{"formula": "fluorinated anatase TiO₂(001) slab, terminal F density 4.7 nm⁻²", "case": "etch step HBr(g) → Br (on 1 Ti) + H (on 1 O), with the surface's Ti-F formed (HBr splitting its H-Br bond, starting over Ti and O), 1.28 nm² cell", "xc": "r²SCAN+rVV10", "remark": "not checked against measurements; a higher saddle may lie on the way; the saddle covers only a later part of the step; the saddle covers only part of the step", "reverse activation barrier, E_a,rev [eV]": 0.75}
{"formula": "amorphous In-Zn oxide (In:Zn = 2:1)", "case": "Zn atom (bonded to 4 O; 2.73 Å from the defect) at interstitial H (charge -1; as a hydroxyl; nearest metals In at 2.4 Å, In at 2.6 Å, Zn at 2.7 Å, Zn at 2.7 Å and In at 2.8 Å)", "xc": "LAK on r²SCAN geometries", "remark": "such values missed their lab check; a learned potential made the glass; it may ionize in a larger cell; metals trap two of the electrons, and in HSE06 such forms are almost never as stable as charge +1", "⁶⁷Zn quadrupolar coupling constant C_Q [MHz]": 20.9}
{"formula": "amorphous HfO₂ bearing 6.7 fluorine atoms per square nanometer", "case": "O atom (bonded to N, and to Hf of the surface) of intact adsorbed N2O, coverage 0.84 per nm²", "xc": "r²SCAN ΔSCF on r²SCAN+rVV10 geometries", "remark": "not checked against measurements; one small patch, and a learned potential made the glass; the surface is metastable, as it has a lower form", "E_B(O 1s) − E_B(O 1s, O bonded to N in N₂O gas) [eV]": -0.06, "ΔBE_initial(O 1s) vs. O bonded to N in N₂O(g) [eV]": 1.33, "final-state term of ΔBE(O 1s) vs. gas-phase N₂O (reference O bonded to N) [eV]": -1.39}
{"formula": "CH₃OH(a) → CH₃(a) + OH(a) on fluorine-precovered ruthenium (0001) at 11.8 F nm⁻²", "case": "1.02 nm² cell", "xc": "rev-vdW-DF2", "remark": "not checked against measurements", "surface reaction energy ΔE, each adsorbate in its own cell [eV]": 1.09}
{"formula": "m-ZrO₂", "case": "tantalum-on-zirconium substitution complexed with a lanthanum-on-zirconium substitution, charge -1, spin 1/2, about C1 symmetry, nucleus: La with 7 O at 2.27 to 2.46 Å, part of the defect, 3.38 Å from the atom with the most spin", "xc": "PBEsol on HSE06 geometries", "Voronoi spin population of the atom [electrons]": 0.004}
{"formula": "magnesium-doped 4H-SiC (P6_3mc) containing 3.0×10²¹ cm⁻³ of substitutional Mg_Si (6.25% of that sublattice)", "case": "periodic array of neutral dopants, site beside 4 C (quasi-cubic), at the undoped r2SCAN lattice, site symmetry 3m, no spin-orbit coupling", "xc": "r2SCAN meta-GGA", "remark": "not checked against measurements; another form is close in energy, and other methods may prefer it; the valence band edge is ill-defined", "calculated E − E_VBM of the second-lowest minority-spin impurity band in the gap, band average [eV]": 1.24, "calculated band bottom of the second-lowest minority spin impurity band in the band gap above the valence band maximum [eV]": 0.69, "calculated upper band edge of the second-lowest minority-spin defect band in the gap, relative to the valence band top [eV]": 1.56, "filling fraction of the second-lowest in-gap impurity band in the minority-spin channel [%]": 0.0, "localization on Mg of the next-to-lowest minority-spin impurity band in the gap [%]": 8, "projection of the second-lowest minority-spin in-gap impurity band onto the atoms adjacent to Mg [%]": 69}
{"formula": "amorphous InGaZnO₄ with 6.9 × 10¹⁴ OH groups/cm²", "case": "reaction O-H* + SiMe3(NHSiMe3) → O-SiMe3* + SiMe3(NH2) (first ligand exchange), 1.16 nm² cell", "xc": "transition-state theory on r²SCAN+rVV10", "remark": "this method missed its lab check on barriers; one patch of a glass that a learned potential made", "log10 k for the surface reaction of the adsorbed reactant (k in s⁻¹, 100 °C)": -4.0, "log10 k for the surface reaction of the adsorbed reactant (k in s⁻¹, 200 °C)": -0.6, "log10 k for the surface reaction of the adsorbed reactant (k in s⁻¹, 300 °C)": 1.5, "log10 k for the surface reaction of the adsorbed reactant (k in s⁻¹, 400 °C)": 3.0}
{"formula": "reaction HfHCp(NH)* → HfCp(NH)* + H* on Hf/N-terminated HfN(100)", "xc": "RPBE//rev-vdW-DF2", "remark": "this method puts whole depositions too far uphill", "surface reaction energy ΔE, each adsorbate in its own cell [eV]": 0.67}
{"formula": "bare aluminum (111) substrate", "case": "band of the Mo-F stretch of F bonded to Mo (mixed with the Al-F stretch of F bonded to Al and Mo; one mode per cell) at the reacting site after the step MoF6 → MoF5* + F*, 1.1 nm² cell", "xc": "DFT (PBEsol)", "remark": "such values missed their lab check in r2SCAN+rVV10; the product may have lower forms", "wave number (harmonic) [cm⁻¹]": 627}
{"formula": "F diffusion into the Al-terminated NiAl(100) surface", "case": "1.5 F atoms/nm², from its most stable site on the surface to that up to 2.15 Å deep", "xc": "rev-vdW-DF2 + harmonic transition-state theory", "remark": "not checked against measurements", "base-10 logarithm of the rate constant in s⁻¹ at 200 °C": -35.4, "base-10 logarithm of the rate constant in s⁻¹ at 300 °C": -27.2, "base-10 logarithm of the rate constant in s⁻¹ at 400 °C": -21.4}
{"formula": "the reaction MoO2F2* → MoO2F* + F* on Mo(110) precovered with 10.7 NH per nm²", "case": "1.12 nm² cell", "xc": "harmonic transition-state theory on r²SCAN+rVV10//rev-vdW-DF2", "remark": "the same calculation in rev-vdW-DF2 missed its lab check on clean surfaces' barriers; the barrier may be too high, as the path starts above the reactants' lowest state; the layer rearranges into a higher form than its reference, and a lower one may exist; may be too fast, as any rise to the separated fragments isn't counted", "log10 of the reactive sticking probability at 300 °C, assuming no blocking by the layer": 0.0}
{"formula": "OH/H-terminated GaN(10-10) (OH on every top Ga, H on every top N) with 6.1 HF nm⁻² adsorbed", "case": "removal of one surface atom as NH3(g), 0.99 nm² cell", "xc": "HSE06//r²SCAN+rVV10", "remark": "not checked against measurements; a rebuilt layer, which a real surface needn't reach; an upper bound", "ΔE_removal at the most favorable site found, with any ligands drawn from the surface [eV]": 1.01}
{"formula": "otherwise H-covered Si(110)", "case": "band of the umbrella of CH3 bonded to Si (one mode per cell) at the reacting site after the step Ga(CH3)3(g) → Ga(CH3)2* + CH3* (at two bonded surface atoms (bare Si and bare Si)), 1.3 nm² cell", "xc": "DFT (PBEsol)", "remark": "the product may have lower forms", "wave number (harmonic) [cm⁻¹]": 1188}
{"formula": "polar orthorhombic (Pca21) ZrO2 with Ca on 6.25% of the cation sites and Mo on 6.25% of the cation sites", "case": "stress-free, one quasi-random Zr28Ca2Mo2O64 cell, uniform polarization reversal with oxygen crossing the cation planes, through Pbcm", "xc": "HSE06 on r²SCAN+rVV10 geometries", "remark": "not checked against measurements", "ferroelectric switching barrier [meV per formula unit]": 144.2}
{"formula": "Si₃H₈ on Si-terminated NbSi₂(10-12) with 3.9 preadsorbed N(CH₃)₂ per nm²", "case": "1.53 nm² cell", "xc": "rev-vdW-DF2", "remark": "an adsorbed state may be short-lived; it may split as it lands", "maximum Si-H bond length within the adsorbate [angstrom]": 1.50, "Si-Si bond length of the adsorbed species [angstrom]": 2.35}
{"formula": "adsorbate-free Rh(111) surface", "case": "ordered monolayer of the thiol C6H5F9S (R-SH → RS* + ½ H2, R = 1H,1H,2H,2H-perfluorohexyl), 2.68 molecules per nm², 1 per cell", "xc": "rev-vdW-DF2", "number of gauche dihedrals in the tail chains [per cell]": 0, "⟨N_bonds⟩ (molecule–surface) [per molecule]": 3, "mean bond length between adsorbate S and surface Rh [angstrom]": 2.52}
{"formula": "clean GaAs(110) surface", "case": "surface As atom (bonded to H and 3 Ga; 0.4 Å below the adsorbate-free surface's top heavy atom) beside the adsorbed product of the step H2 → H* + H* (H2 dissociates at a bond to H), coverage 0.74 per nm²", "xc": "HSE06 ΔSCF on r²SCAN+rVV10 geometries", "remark": "its lab check passed, but had no case like this; the product may have lower forms", "As 3d5/2 CLS relative to the substrate component [eV]": 0.68}
{"formula": "sphalerite ZnTe", "case": "vacant zinc site, net spin 1 μB at charge -1 and 0 μB at charge -2", "xc": "HISS + one-dimensional multiphonon theory with HSE06 coupling", "remark": "from an extrapolated curve; other routes probably dominate; such values missed their lab check badly, and real capture can be far faster", "direct nonradiative multiphonon hole capture cross section at T = 300 K, initial charge state -2 [cm²]": 1.2e-15}
{"formula": "(101)-oriented alpha-cristobalite SiO₂ with 4.9 Q3 Si-OH surface sites per nm²", "case": "gain peak (mostly the O-H stretch of hydrogen-bonded OH bonded to Si; the 2nd highest in wavenumber of 3 such) in the infrared difference spectrum (after less before, reacting groups only, field normal to the surface, 20 cm-1 line width) of the step O-H* + Si(nPr)(OMe)3 → O-Si(OMe)3* + C3H8, 1.6 nm² cell", "xc": "r²SCAN+rVV10", "remark": "such values missed their lab check in r2SCAN+rVV10; the product may have lower forms", "wave number (harmonic) [cm⁻¹]": 3571}
{"formula": "atomic F overlayer on the Al-terminated (100) facet of RuAl", "case": "5.6 F atoms/nm²", "xc": "rev-vdW-DF2", "remark": "this method missed its lab check on pure metals; has an imaginary mode, so a lower structure may lie near", "layer adsorption energy per F atom, referenced to HF(g) minus ½ H₂(g), exothermic negative [eV]": -1.90}
{"formula": "beta-Ga₂O₃", "sg": "C2/m, monoclinic", "case": "gold-on-gallium substitution, on the Ga site with 6 O neighbours at a mean 2.00 Å, net spin 0 μB at charge 0 and 1 μB at charge -1", "xc": "HSE06 + one-dimensional multiphonon theory", "remark": "such values missed their lab check badly, and real capture can be far faster", "direct MPE electron capture cross section at 300 K (initial charge 0) [cm²]": 4e-16, "direct MPE electron capture cross section at 150 K (initial charge 0) [cm²]": 5.1e-16, "direct MPE electron capture cross section at 450 K (initial charge 0) [cm²]": 3.5e-16, "C_n (300 K, direct multiphonon capture, defect charge q = 0 before capture) [cm³/s]": 9.1e-09, "E_a of the electron capture cross section around 300 K, defect initially in charge state 0 [eV]": -0.01}
{"formula": "a-Ga-Zn-O (cation ratio Ga:Zn = 1:2)", "case": "O atom (bonded to 1 Ga and 3 Zn; 3.12 Å from the defect) at an O vacancy with one H 2.4 Å away (charge -1; as H on metal; the missing O was bonded to 1 Ga and 3 Zn; the metals nearest to the vacant site are Zn at 1.6 Å, Ga at 1.8 Å, Zn at 2.0 Å, Zn at 2.5 Å and Zn at 3.5 Å)", "xc": "r2SCAN meta-GGA", "remark": "such values missed their lab check; a learned potential made the glass; metals trap two of the electrons, and in HSE06 such forms are almost never as stable as charge +1", "¹⁷O quadrupolar coupling constant C_Q [MHz]": -3.50, "quadrupolar asymmetry parameter η_Q": 0.47}
{"formula": "an adatom of Zr on free-standing monolayer h-BN", "xc": "dielectric-dependent range-separated hybrid r²SCAN", "remark": "a charge is only barely stable; such values missed their lab check", "trap level E_t − E_v (+2/+1) [eV]": 0.05, "charge-state transition energy E(+2/+1) on the absolute vacuum scale [eV]": -7.80}
{"formula": "rutile GeO2", "sg": "P42/mnm", "case": "Nb on Ge's site", "xc": "HSE06 hybrid DFT", "remark": "this method missed its lab check on levels", "zero-phonon line for hole capture in charge state 0 [eV]": 2.88, "structural relaxation energy after a defect of charge 0 captures a hole [eV]": 0.86, "avg. phonon energy (h⁺ capture at q = 0) [meV]": 90, "Huang–Rhys factor S (lower bound, hole capture, q = 0)": 9.6, "classical barrier height E_b for nonradiative h⁺ capture at q = 0 [eV]": 1.18, "PL peak position for radiative hole capture by the 0 charge state [eV]": 2.02}
{"formula": "As vacancy near the HfO₂/In-terminated InAs(001) interface", "case": "5.0 Å into the InAs from interface 1, the upper cation-terminated (001) face of InAs against HfO2, at a site bonded to 4 In", "xc": "HSE06 hybrid DFT", "remark": "one site in one model; one charge is only metastable; the defect moves or rebonds away from this site; not converged with the cell's size; this method missed its lab check", "defect level (-2/-3) above E_V of a-HfO₂ [eV]": 3.59, "(-2/-3) charge transition level below the CBM of amorphous HfO₂ [eV]": 1.96}
{"formula": "gaseous PhCF3", "case": "name: trifluoromethylbenzene", "xc": "G0W0@ωB97X-D3(BJ)//ωB97X-D3(BJ)", "ionisation energy of occupied level 1, counted from the highest, degenerate levels grouped [eV]": 9.9, "ionisation energy of occupied level 2, counted from the highest, degenerate levels grouped [eV]": 12.8, "ionisation energy of occupied level 3, counted from the highest, degenerate levels grouped [eV]": 12.9, "ionisation energy of occupied level 4, counted from the highest, degenerate levels grouped [eV]": 13.2, "ionisation energy of occupied level 5, counted from the highest, degenerate levels grouped [eV]": 14.4, "ionisation energy of occupied level 6, counted from the highest, degenerate levels grouped [eV]": 15.0}
{"formula": "polar o-Hf₀.₅Zr₀.₅O₂ co-doped on the cation sublattice with Y (3.12%) and P (3.12%)", "case": "stress-free, one quasi-random Hf15Zr15YPO64 cell, single domain, axis 1 the long one and 3 along the polarization as counted from fluorite", "xc": "DFT-LDA", "remark": "not checked against measurements", "elastic stiffness C44 [GPa]": 85, "elastic stiffness C55 [GPa]": 85, "elastic stiffness C66 [GPa]": 121}
{"formula": "zinc-blende InP", "case": "hydrogen interstitial complexed with a silicon-on-indium substitution, charge 0, C3v symmetry, local vibrational mode: the highest of 7, mainly a stretch of Si-H", "xc": "HSE06 at r²SCAN's lattice", "ω_harm (64-site cell, 1 k-point) [cm⁻¹]": 1907}
{"formula": "rutile TiO2 with 2 In for Ti and 1 Mo for Ti in 16 formula units", "case": "lowest arrangement found, stress-free, space group P1, the ideal rutile cell's axes a ≤ b", "xc": "DFT-LDA", "remark": "the same calculation in r2SCAN+rVV10 missed its lab check; the rutile cell can't hold a distortion that may lower it; undoped rutile TiO2 comes out much too soft", "frequency of the soft mode polarized along a [cm⁻¹]": 140, "wavenumber of the soft transverse optical phonon polarised along b [cm⁻¹]": 128, "soft-mode wavenumber along c [cm⁻¹]": 77, "a-axis soft-mode contribution normalized to the a-axis ionic dielectric constant": 0.22, "soft-mode fraction of the ionic dielectric tensor component ε_ion,bb": 0.18, "soft-mode fraction of the ionic dielectric constant along c": 0.33}
{"formula": "SiBr₂I* → SiBrI* + Br* on the Mo/Si-terminated (110) surface of tetragonal MoSi₂", "xc": "rev-vdW-DF2", "Br-Si bond length in the transition state (breaking bond) [angstrom]": 3.32, "abs(ν_imag) at the TS, rigid slab [cm⁻¹]": 24, "net charge on the adsorbate at the saddle point (Bader partitioning) [e]": -0.63, "ZPVE correction to the forward barrier height [eV]": 0.00}
{"formula": "combined attack of HF and H₃O⁺ on a VO(OH)₂-OVO(OH)₂ cluster representing V₂O₅ with V–O bond rupture in aqueous medium", "case": "3 further explicit waters, etchant at 1 mol/L, its parts already together, a path on which the metal first binds the new group", "xc": "r²SCAN-D4/SMD//B3LYP-D4", "remark": "this method missed its lab check; includes the metal's uptake of water; the metal may hold too few waters; forms with a further bridge, which can be much lower, were left out", "ΔG(INT) relative to isolated reactants (bond unbroken, new metal-bound group other than H₂O, T = 25 °C) [kJ mol⁻¹]": 0.1}
{"formula": "H-covered Ge(001)-2×1", "case": "reaction Si3H8(g) + H* → Si2H5* + SiH4(g) (exchange with a surface group; the molecule's Si atom gives one of its own H atoms to the leaving group, and takes the surface's) at a surface Ge atom, 2.56 nm² cell", "xc": "ωB97M-V//r²SCAN+rVV10 with a CCSD(T) cluster correction", "remark": "not checked against measurements", "E_ads of the unreacted molecule (negative = bound) [eV]": -0.61, "ΔE_rxn from the separated reactants to the separated products [eV]": -0.64, "product-complex energy relative to the separated reactants (products adsorbed, not yet desorbed) [eV]": -0.88, "energy required to desorb the gaseous product [eV]": 0.24}